Rh$_{2}$Ni$_{3}$ in I4/mmm | r2SCAN | intraband plasma frequency 6.77 eV | root-mean-square Fermi velocity 4.85 ×10⁵ m/s | ρλ 6.09 ×10⁻¹⁶ Ω m² | lowest plasma frequency ω$_{p}$ 5.79 eV | largest principal value of ω$_{p}$ 7.21 eV | resistivity–mean free path product along the best axis 5.17 ×10⁻¹⁶ Ω m²
Be$_{13}$Yb in Fm$\bar{3}$c | r2SCAN | average Yb Bader charge 1.39 e | average Be Bader charge -0.11 e